| Crystal | System | Theory | Remark | Result |
|---|---|---|---|---|
| isolated slab with 6 metal-atom layers built from bulk ferroelectric Pca21 Hf0.5Zr0.5O2 in the (100) orientation | polarization along the c axis, alternating Hf/Zr layers, coverage of 1 HF per 26 Å² on each surface | r2SCAN+rVV10 | not checked against measurements | mean M–(μ_2-F) bond distance on the face with positive bound charge 2.11 Å; mean Bader partial charge on fluorine atoms bridging 2 cations at the face toward which the polarization points -0.75 e; mean M–(μ_2-O) bond distance on the face with positive bound charge 1.99 Å; mean Bader partial charge on oxygen atoms bridging 2 cations at the face toward which the polarization points -1.23 e; mean M–(μ_3-O) bond distance on the face with positive bound charge 2.14 Å; mean Bader partial charge on oxygen atoms bridging 3 cations at the face toward which the polarization points -1.34 e |
| a free-standing (111) film of 5 cation layers cut from polar orthorhombic (Pca21) ZrO2 | polar axis c, with 4 × (O replaced by 2 F) on each face per 46 Å² cell | r2SCAN+rVV10 | not checked against measurements | mean bond length of F bound to 2 cations (inside the film) 2.22 Å; mean Bader charge of F bound to 2 cations (inside the film) -0.79 e |